DFT results

Within MACE-MPA-0 (machine-learned potential), MgCdGe2As4 in I-4, No. 82 ((1+1) SL) is found to have a ΔE_f of -0.18 eV atom⁻¹.
Within GGA-PBE, Pb2SeS in P4/nmm, No. 129 ((2+2) SL) is found to have an average volume per atom of 28.6 Å^3/atom.
Within PBE+D3(BJ), Re2Mo2S2Se5Te in P3m1 (4 + 4 superlattice) is found to have a density of 8.291 g cm⁻³, an average distance from each atom to its closest neighbor of 2.497 Å, a cell length a of 3.246 Å, a c lattice constant of 50.52 Å, a Mo–neighbour distance averaged over the 6 closest atoms of 2.516 Å and a Re–neighbour distance averaged over the 6 closest atoms of 2.523 Å.
Within r2SCAN+SOC, Mg3Sb2As2P2 in Cmm2, No. 35 ((1+1) SL) is found to have a calculated bandgap of 0.00 eV.
Within DFT-LDA, VCrS4 in I-4, No. 82 ((1+1) SL) (remark: doubtful: it includes the strain energy of another functional's geometry) is found to have a ΔE_f of -0.47 eV atom⁻¹.
Mo2W2S4Se3Te in Pm, No. 6 ((1+1) SL) was studied in r2SCAN+D3(BJ), where its average volume per atom equals 19.8 Å^3/atom.
Within SevenNet-0 (machine-learned potential), La2ScAlO6 in P4/mmm (2 + 2 superlattice) is found to have a ΔE_f of -3.34 eV atom⁻¹.
Within PBEsol+D3(BJ), Ga3P2As in Cm, No. 8 is found to have a calculated bandgap of 1.05 eV.